Calculated properties

PBE predicts that the S_{Te} defect (next to 1 Bi and 2 Sb) in a sheet of BiSbTe₃ (sublattice concentration 1/12) (remark: doubtful) has an IP of 5.36 eV.

Experiment gives bulk CdSe (sphalerite, F-43m) a band gap of 1.7 eV (300 K, direct). PBEsol gives the (110) face of cubic cadmium selenide (space group F-43m) (thickness t = 11.0 Å) a theoretical minimum direct band gap of 1.147 eV.

LDA gives orthorhombic AlZn (space group Pmma) (remark: doubtful: it includes the strain energy of another functional's geometry) a ΔE_mix vs. P63/mmc Al and P63/mmc Zn of 64.37 meV atom⁻¹.

PBEsol gives the (100) face of cuprostibite (dicopper antimonide) (thickness t = 7.9 Å) a density of states within about 0.2 eV of the Fermi energy of 0.366 states/eV per atom.

PBEsol predicts that the (11-20) face of CuPt-type InGaAs₂ (thickness t = 6.2 Å) has an E_vac − E_CBM of 4.71 eV.

PBE gives Cl substituting for Se (next to 1 Hf and 2 Ta) in a sheet of HfTaSe4 (under -3% of biaxial strain in its plane, 4.17% Cl) a thickness between the outermost atoms of 3.524 Å, a ⟨d⟩ from the doped site to its 3 NNs of 2.678 Å and an areal strain based on area per atom of 0.000 %.

revPBE predicts that the (11-20) face of rhombohedral Hf₄CN₃ (space group R-3m) (thickness t = 8.0 Å) has a workfunction of 2.68 eV.

PW91 predicts that the (10-10) face of hexagonal molybdenum monocarbide (MoC) (space group P6₃/mmc) (thickness t = 7.5 Å) (remark: doubtful: it includes the strain energy of another functional's geometry) has a surface energy γ of 2.16 J m⁻².

PBEsol gives tetragonal Hf₂GeSiO₈ (space group I-4m2) a unit cell dimension a of 6.633 Å and a lattice constant c of 6.105 Å.

PBE predicts that orthorhombic TiGeSi (space group F222) has a volume per atom of 15.1 Å3/atom.

Experimentally, ZrO2 (phase not stated) has a band gap of 5.8 eV (indirect). optB88-vdW predicts that orthorhombic zirconia (ZrO₂) (space group Pca2₁) has a theoretical largest gap near EF of 3.906 eV and a theoretical electronic gap between occupied and empty levels of 3.906 eV.

PBE predicts that GeCSi10 (space group Cm) has a Vickers hardness (empirical model) of 10.32 GPa, a polycrystalline P-wave velocity of 8.302 km/s, a polycrystalline transverse sound velocity of 5.027 km/s and a Debye temperature from elastic wave velocities of 623.1 K.

PBE gives LaHg2 (space group P6/mmm) (under -3% of biaxial strain in the (0001) plane) a density of states within about 0.4 eV of the Fermi energy of 0.830 states/eV per atom.

r2SCAN+D3(BJ) gives Cl substituting for S (next to 3 Mo) in TiMoS4 (space group P-6m2) (1 in 16) a ΔE_sub of 0.64 eV.

r²SCAN predicts that the Sr_{Rb} defect in cubic rubidium cadmium fluoride (sublattice concentration 1/8) (remark: doubtful) has a ΔE_sub of -0.48 eV.

RPBE gives the (11-20) face of trigonal InY₂AlN₄ (space group P3m1) (thickness t = 7.2 Å) a theoretical minimum direct band gap of 1.400 eV.